Compound & Space group & Functional & Valence-band spin-splitting energy [meV] & k-linear spin-splitting coefficient of the valence band [eV Å] & Energy separation of the spin-split conduction bands [meV] & Conduction-band spin-splitting constant α [eV Å] \\
\hline
La2(CN2)3 & C2/m & r2SCAN + SOC & 0.00 & 0.00 & 0.00 & 0.00 \\
potassium sodium protactinium bromide (K2NaPaBr8) & P2/m & r2SCAN + SOC & 0.00 & 0.00 & 0.00 & 0.00 \\
Sr2VO4Cl & Pbcm & r2SCAN + SOC & 0.00 & 0.00 & 0.00 & 0.00 \\
C16H30Al2N2O2 & P-1 & r2SCAN + SOC & 0.00 & 0.00 & 0.00 & 0.00 \\
cerium silver scandium sulfide (CeAg2Sc2S6) & C2/m & r2SCAN + SOC & 0.00 & 0.00 & 0.00 & 0.00 \\
K3YSi2O7 & P6_3/mmc & r2SCAN + SOC & 0.00 & 0.00 & 0.00 & 0.00 \\
SrHf4(AsO4)6 & R-3 & r2SCAN + SOC & 0.00 & 0.00 & 0.00 & 0.00 \\
C5H5CdCl3N4 & P2_1/c & r2SCAN + SOC & 0.00 & 0.00 & 0.00 & 0.00 \\